DFT results

Within rev-vdW-DF2, an ordered monolayer of the thiol C6HF5S (R-SH → RS* + H*, R = pentafluorophenyl, H* on a surface anion) on clean (-111) surface of monoclinic HfO2 (3.44 molecules per square nanometre, with 3 in the computational cell) (remark: protons moved, so the layer isn't quite the equation's product) is found to have an avg. no. of bonds to substrate of 2 per molecule.
Within rev-vdW-DF2, an ordered monolayer of the thiol C6HF5S (R-SH → RS* + ½ H2, R = pentafluorophenyl) on bare Ir(111) substrate (2.62 molecules per square nanometre, with 1 in the computational cell) (remark: a ring has leant over, and binds through its carbons) is found to have an avg. no. of bonds to substrate of 6 per molecule, an average length of the bonds between the molecule's carbon and surface iridium of 2.14 Å and an average length of the bonds between the molecule's sulfur and surface iridium of 2.55 Å.